Hf5 N5 Ti1 (space group C2/m) | r2SCAN | bulk modulus B: 247 GPa
Ba1 S2 Y1 (space group R-3m) | r2SCAN | bulk modulus B: 68 GPa
Al1 Au3 Pt5 (space group C2/m) | r2SCAN | net magnetic moment μ: 0.00 μB per atom
Ni1 P1 Se1(100) (space group Pbcn), NM calculation | r2SCAN | surface energy σ: 0.09 J/m²
Mo4 Ni1 Pt3(100) (space group Pmmn) | r2SCAN | surface energy σ: 2.51 J/m²
Ag3 B5 O9 (space group P2_12_12_1) | r2SCAN | bulk modulus B: 81 GPa
Ga1 N1 (space group P6_3/mmc) | HSE06 | theoretical Eg: 2.67 eV; vs experimental value: Ga1 N1 (wurtzite, P63mc): band gap 3.39 eV (298 K)
Ti9O4N7 (space group P-3m1) | r2SCAN | bulk modulus B: 105 GPa
Ga3 Ir4 Ta1 (space group I4/mmm) | PBEsol | net magnetic moment μ: 0.00 μB per atom
Ga2 In1 Li3 O6 (space group C2/m) | r²SCAN+rVV10 | net magnetic moment μ: 0.00 μB per atom
Al3 Ni4 Si2 (space group R-3m), interstitial helium atom (He(i)) | r2SCAN | binding energy Eb of one inserted He atom: -1.64 eV | volume change on inserting one He atom: 4.3 Å^3 | difference in total cell magnetic moment (with minus without one interstitial He atom): 0.00 Bohr magnetons
DyRuGeSi (space group P21/m) | r2SCAN | ρ: 8.32 g/cm³ | energy relative to competing phases: -13 meV per atom | DOS at EF: 0.32 per eV per atom
C1 Co1 Ho1 (space group P4_2/mmc) | r2SCAN | shear modulus μ: 69 GPa | Young's modulus: 178 GPa
As2 O5 Zr1 (space group C2/c) | r2SCAN | ρ: 4.57 g/cm³ | energy relative to competing phases: 40 meV per atom | crystal binding energy relative to isolated atoms: 5.36 eV/atom
orthorhombic VPO4(011) (space group Cmcm), on: cation | r2SCAN (remark: with the H2O split) | adsorption energy of H2O at a cation site: -1.92 eV | H2O adsorption energy minus NH3 adsorption energy on a metal/metalloid cation: -0.28 eV
O12 Pb2 Pt1 Sn3(100) (space group Cmmm) | r²SCAN+rVV10 | surface energy σ: 1.40 J/m²
Al8 Ga23 Ni1 Sb32 Zr1 (space group Cm) | r²SCAN+rVV10 | cell volume per atom: 28.4 Å3/atom
Al2 Ni7 O10 (space group P-1) | r²SCAN+U | formation enthalpy: -1.74 eV/atom
Ba2 Cu21 Mg14 Pt8 (space group R-3m) | r2SCAN | formation enthalpy: -0.34 eV/atom
Ba3Pb2TiO9 (space group P-3m1) | HSE06 | formation enthalpy: -2.19 eV/atom
La2SiC (space group I-42d) | HSE06 | theoretical Eg: 0.00 eV
Bi1 Na2 O6 Sb1 (space group R3) | HSE06 | net magnetic moment μ: 0.00 μB per atom
Hf3 Ni1 Pt2 (space group C2/c) | r2SCAN | shear modulus μ: 55 GPa | Young's modulus: 150 GPa
Be1 Cd1 S2 (space group I-42d) | r2SCAN | bulk modulus B: 77 GPa